## Si0.5Ge0.5(100)-(2×1) with one Cl per dimer atom, etch step Cl(g) → Cl (on its neighbour Si), with none of the surface's bonds parted (the first reaction of Cl• near the Ge-Si back bond of (*Si)2(*SiCl)GeCl), near the site: one Si atom starts bonded to Si at 2.35, Ge at 2.38, Ge at 2.40, Ge at 2.40 Å, 1.22 nm² cell
r2SCAN+rVV10 results
remark: its electronic state is in doubt; one random arrangement of the alloy
Si-Cl distance of the newly formed bond in the product: 2.14 angstrom

## Si(100)-(2×1) passivated with one H per dimer atom (two per dimer), etch step Cl(g) → Cl (on its neighbour Si), with the surface's Si-Si parted (the first reaction of Cl• near the Si-Si back bond of (*Si)2(*SiH)SiCl), 1.18 nm² cell
r2SCAN+rVV10 results
remark: the path was followed in a higher electronic state
Si-Cl distance of the newly formed bond in the product: 2.15 angstrom